DFT results

According to PBE0-1/3, 3R beta-CuCNS in R3m has a calculated widest gap near the Fermi level of 4.947 eV and a calculated gap between filled and empty levels of 4.947 eV. Experiment gives CuCNS (R3m) an optical gap of 3.6 eV (β, p-type, absorption edge at 345 nm, diffuse reflectance). According to M06-SX, the Te_{S} defect in AgPS in Pnma, No. 62 (substituted fraction x = 1/8) has a calculated widest gap near the Fermi level of 0.639 eV and a calculated gap between filled and empty levels of 0.639 eV. At the LDA level, the neutral H_{i} defect in Al3InP4 in Cm, No. 8 (cell size N_atoms = 48) shows a calculated widest gap near the Fermi level of 1.452 eV and a calculated gap between filled and empty levels of 0.000 eV. According to DD-RSH-CAM, a neutral Se-on-Te antisite (site 1 of 3) in W2Mo2Se5Te3 in Pm (24-atom cell) has a calculated widest gap near the Fermi level of 1.326 eV and a calculated gap between filled and empty levels of 1.326 eV.